Computed values

crystal, case, theory, remark, BE(In 3d5/2) relative to E_vac of the surface prior to adsorption (single-line experimental calibration) [eV]
"hydroxylated wurtzite ZnO(0001), with 5.6 bridging OH per nm²", "In atom (in CH4InO; bonded to O and C, and to 2 O of the surface) of the adsorbed product of the step O-InMe2* + H2O → O-InMe(OH)* + CH4 (earlier: InMe3 binds at O-H and loses Me as CH4), coverage 0.92 per nm²", PBEsol ΔSCF on r²SCAN+rVV10 geometries, "its lab check passed, but had no case like this; the slab has an unscreened polarization field; the slab's own field lowers the top's lines by roughly 0.2 eV against the substrate's; its calibration, in a metal, may not carry over; the product may have lower forms", 447.80